Task: estimate the PET-OMat-S (machine-learned potential) result for the (1 0 0) facet of stannite-type Cu$_2$HgGeS$_4$ (5.5 Å film).
Answer: γ$_{surf}$ 0.50 J/m2

Task: estimate the HSE06 result for the (1 0 0) facet of SrIrGe$_3$ [I4mm] (6.7 Å film) (remark: doubtful: it includes the strain energy of another functional's geometry).
Answer: γ$_{surf}$ 0.97 J/m2

Q: What does PET-OMAD-S (machine-learned potential) give for the (1 1 0) facet of Ca$_5$Ag [P4/mmm] (10.6 Å film)?
A: The γ$_{surf}$ is 0.47 J/m2.

Q: What does r2SCAN+SOC give for the (1 0 0) facet of Ag$_7$Al [I4/mmm] (6.1 Å film) (remark: doubtful: it includes the strain energy of another functional's geometry)?
A: The γ$_{surf}$ is 1.05 J/m2.

Task: estimate the r2SCAN+rVV10 result for the (101) surface of Y2Ti2O5S2 [I4/mmm] (11.1 Å film).
Answer: γ$_{surf}$ 1.23 J/m2

Task: estimate the r2SCAN+SOC result for the (11-20) facet of Hf$_2$GaC [P6$_3$/mmc] (8.1 Å film) (remark: doubtful: it includes the strain energy of another functional's geometry).
Answer: γ$_{surf}$ 2.40 J/m2

Task: estimate the r2SCAN result for the (0 1 0) facet of Y$_2$Ni$_2$Sn [Immm] (8.3 Å film).
Answer: γ$_{surf}$ 1.28 J/m2

Q: What does PBEsol give for the (1 0 1) facet of Co$_4$PdAl$_5$ [P4/mmm] (8.3 Å film)?
A: The γ$_{surf}$ is 2.77 J/m2.

Q: What does HISS give for the (10-10) surface of Pd2NiAu [R-3m] (4.8 Å film) (remark: doubtful: it includes the strain energy of another functional's geometry)?
A: The γ$_{surf}$ is 1.52 J/m2.

Task: estimate the HSE06 result for the (1 0 0) facet of Sr$_3$In$_2$Sn$_2$ [Immm] (11.4 Å film) (remark: doubtful: it includes the strain energy of another functional's geometry).
Answer: γ$_{surf}$ 0.78 J/m2

Task: estimate the PBEsol result for the (1 1 0) facet of Sc$_4$PdAg$_3$ [P4/mmm] (11.8 Å film).
Answer: γ$_{surf}$ 1.29 J/m2

Task: estimate the MACE-MPA-0 (machine-learned potential) result for the (1 0 0) facet of VCr$_8$ [I4/mmm] (17.0 Å film).
Answer: γ$_{surf}$ 3.63 J/m2

Q: What does PET-OMat-S (machine-learned potential) give for the (1 0 0) facet of Pd$_2$AsTe [P2$_1$/c] (8.1 Å film)?
A: The γ$_{surf}$ is 0.27 J/m2.

Q: What does r2SCAN+SOC give for the (110) surface of Pd3Te [I-4] (14.4 Å film)?
A: The γ$_{surf}$ is 0.60 J/m2.

Task: estimate the LDA result for the (101) surface of ZrNi2Ge3 [I4/mmm] (7.7 Å film) (remark: doubtful: it includes the strain energy of another functional's geometry).
Answer: γ$_{surf}$ 1.88 J/m2

Task: estimate the r2SCAN+D3(BJ)-ATM result for the (1 0 0) facet of AgIn$_2$AsSe$_2$ [I-4m2] (8.5 Å film).
Answer: γ$_{surf}$ 0.54 J/m2